Q: What does HISS give for interstitial hydrogen near the interface between amorphous SiO₂ and amorphous InGaZnO₄ in model 2 (0.4 Å from interface 2 in a-SiO₂, bonded to 1 O for q = +1 and to 1 Zn for q = -1) (remark: one site in one model; one charge is only metastable; its depth differs with its charge; the same calculation in HSE06 missed its lab check)?
A: The +1/-1 trap level above the valence band edge of amorphous InGaZnO₄ is 3.96 eV.